Pr2NiZn (P21/m) was studied in r2SCAN meta-GGA, where its energy of formation equals -0.3 eV per atom.
NaBiSe2 (C2/c) was studied in r2SCAN+rVV10, where its energy of formation equals -0.8 eV per atom.
Within HSEsol, Hf4Cu3K5O12 (P-62m) is found to have an energy of formation of -2.5 eV per atom.
Within r2SCAN meta-GGA, ZrBaN2 (P4/nmm) is found to have an energy of formation of -1.5 eV per atom.
V7Sc3C8 (I4/m) was studied in DFT (PBEsol), where its energy of formation equals -0.6 eV per atom.
Within r2SCAN+rVV10, Rh3NiNa2Si4 (Pmm2) is found to have an energy of formation of -0.5 eV per atom.
FeZrGe2 (Pbam) was studied in r2SCAN meta-GGA, where its energy of formation equals -0.5 eV per atom.
Within r2SCAN meta-GGA, AuYS2 (R-3m) is found to have an energy of formation of -1.5 eV per atom.